{"formula": "interstitial C at the asymmetric 35.4° grain boundary (1 -4 1)/(-11 -4 5) (Σ27) in bcc Mo", "case": "site ranked 28 of 67 from the most stable by a learned potential, 0.79 solute atoms per nm²", "xc": "DFT-PBEsol", "remark": "not checked against measurements", "segregation energy, E_seg = E(segregated) − E(most stable site in bulk Mo) [eV]": -1.12}